Computed values

(100) O4TaY surface (space group I-4m2), 6.0 Å film
functional: GGA-PBEsol
computed Eg: 1.72 eV
experiment: bulk O4TaY (phase not stated): optical gap 5.2 eV (luminescence excitation spectrum)